crystal & symmetry & method & remark & result \\
\hline
Ge1 Na2 Se4 Sn1 & No. 31 & r2SCAN+rVV10 & - & average Bader volume of Na 10.1 Å^3; average Bader volume of Sn 30.6 Å^3; average Bader volume of Ge 15.9 Å^3; average Bader volume of Se 39.7 Å^3 \\
Ca2Au4Al5 & Fmmm & r²SCAN & - & N_3d(E$_{F}$) of Ca in states/(eV·Ca atom) 0.26; N_5d(E$_{F}$) of Au in states/(eV·Au atom) 0.064; N_3p(E$_{F}$) of Al in states/(eV·Al atom) 0.32 \\
Ti2Zn3In3 & Pmmm & r²SCAN & - & ρλ figure of merit along the worst transport axis 19.3 ×10⁻¹⁶ Ω m² \\
Mn2CoB2 & Cmmm & r²SCAN & - & J$_{s}$ 1.76 T; spin polarization ratio at the Fermi level 53 % \\
Fe1 Mg4 Rh5 & No. 123 & r²SCAN & - & first-neighbor distance r(Fe–Rh) 2.59 Å; first-neighbor distance r(Mg–Rh) 2.66 Å \\
Br4 Er1 Gd1 H2 & No. 187 & r2SCAN+rVV10 & 4f levels left out & hull distance 3 meV atom⁻¹; calculated density 6.11 g/cc; total magnetic moment without the Er 4f contribution 0.00 μB per formula unit \\
Mg2HfFeRh4 & P4/mmm & r²SCAN & - & plasma frequency 3.62 eV; root-mean-square Fermi velocity 6.21 ×10⁵ m/s; product of resistivity and mean free path 24.6 ×10⁻¹⁶ Ω m²; smallest principal plasma frequency 3.29 eV; highest plasma frequency ω$_{p}$ in any direction 3.77 eV; ρ × λ (best axis) 22.6 ×10⁻¹⁶ Ω m² \\
C2H7N4SBr & P-1 & r2SCAN+rVV10 & - & ΔE$_{f}$ -0.31 eV/atom \\
Fe1 O4 V1 & No. 12 & r2SCAN+U & - & first-neighbor distance r(V–O) 1.65 Å; first-neighbor distance r(Fe–O) 1.92 Å \\
Co1 Cu1 S4 Zr1 & No. 74 & r2SCAN shifted to the HSE06 gap & - & theoretical blueshift of the absorption onset from the bandgap 0.05 eV; absorption threshold for vertical transitions at α = 10 μm⁻¹ 1.26 eV; direct-transition absorption coefficient α(589 nm) 36 per μm; ideal solar cell efficiency for a 0.5 μm thick absorber with direct absorption only 27.0 % \\
CmCl$_{3}$ & No. 176 & r²SCAN & - & Cm 6d PDOS per atom integrated over occupied states 1.6; Cm 5f PDOS per atom integrated over occupied states 7.1; centre of the filled Cm 5f band with respect to the valence band maximum -1.46 eV; Cl 3p orbital occupancy per atom 5.4; occupied Cl 3p band centre relative to the VBM -1.59 eV \\
Br1 I1 Tl2 & No. 123 & r2SCAN+rVV10 shifted to the HSE06 gap & - & theoretical blueshift of the absorption onset from the bandgap 0.50 eV; absorption threshold for vertical transitions at α = 10 μm⁻¹ 3.57 eV; direct-transition absorption coefficient α(589 nm) 0.00 per μm; ideal solar cell efficiency for a 0.5 μm thick absorber with direct absorption only 7.2 % \\
Ga1 Ge2 La1 & No. 164 & r²SCAN & - & unscreened intraband plasma energy 3.68 eV; lowest of the three principal unscreened plasma energies 1.89 eV; first (lowest) plasmon energy 14.22 eV; −ε′/ε″ (633 nm) 0.01; opaque-surface solar absorptance α$_{sol}$ 43 %; T$_{vis}$ of a 10 nm film 27 % \\
Cs1 Ge1 Rb1 S2 Te1 & No. 12 & r2SCAN+rVV10 & - & ⟨q$_{Bader}$⟩(Cs) 0.80 e; ⟨q$_{Bader}$⟩(Rb) 0.82 e; ⟨q$_{Bader}$⟩(Ge) 1.15 e; ⟨q$_{Bader}$⟩(Te) -0.79 e; ⟨q$_{Bader}$⟩(S) -0.99 e \\
Ca1 Mo1 N3 & No. 12 & r²SCAN & - & C$_{44}$ 59.0 GPa; C$_{55}$ 55.6 GPa; C$_{66}$ 53.6 GPa; C$_{15}$ -15.9 GPa; C$_{25}$ 3.5 GPa; C$_{35}$ -1.4 GPa \\
Ga1 Ir1 Mn1 & No. 62 & r²SCAN & - & Ga 4p orbital occupancy per atom 2.5; normalized first moment of the occupied Ga 4p projected density of states about E$_{F}$ -4.27 eV \\
La1 Si1 Sn1 & No. 63 & r²SCAN & - & V/N 27.0 Å³/atom \\
As3 Ba2 Cu1 & No. 69 & r2SCAN+rVV10 & - & theoretical energy gap 0.00 eV \\
Ag1 Pd1 Zn14 & No. 123 & r²SCAN & - & nearest-neighbour spacing d(Zn–Zn) 2.67 Å; first-neighbor distance r(Ag–Zn) 2.72 Å; first-neighbor distance r(Pd–Zn) 2.72 Å \\
Co1 Pt3 Sc4 & No. 139 & r²SCAN & - & Sc 3d orbital occupancy per atom 1.9; normalized first moment of the occupied Sc 3d projected density of states about E$_{F}$ -2.73 eV; Co 3d orbital occupancy per atom 7.8; normalized first moment of the occupied Co 3d projected density of states about E$_{F}$ -2.18 eV; Pt 5d orbital occupancy per atom 9.0; normalized first moment of the occupied Pt 5d projected density of states about E$_{F}$ -3.92 eV \\
Ag14 In1 Sb1 & No. 38 & r²SCAN & - & principal component of the electric field gradient at the indium site 4.29 ×10²¹ V/m²; In-site field-gradient asymmetry parameter 0.75; magnitude of the In quadrupole coupling constant 80.1 MHz; highest nuclear quadrupole resonance frequency of indium 12.7 MHz; principal component of the electric field gradient at the antimony site -2.71 ×10²¹ V/m²; Sb-site field-gradient asymmetry parameter 0.78 \\
Cd1 H1 Li1 Pt2 & No. 123 & r²SCAN & - & ρλ figure of merit along the worst transport axis 11.9 ×10⁻¹⁶ Ω m² \\
Ce1 N3 Pu1 Sr1 & No. 11 & r²SCAN & - & hull distance 83 meV atom⁻¹; cohesive energy E$_{c}$ 5.27 eV/atom; calculated density 8.42 g/cc; formation energy E$_{f}$ calculated with spin–orbit coupling (SOC) -1.394 eV/atom \\
MnAlCm$_{3}$S$_{7}$ & No. 173 & r²SCAN & - & energy separation to the next valence band of the same spin 0.00 eV \\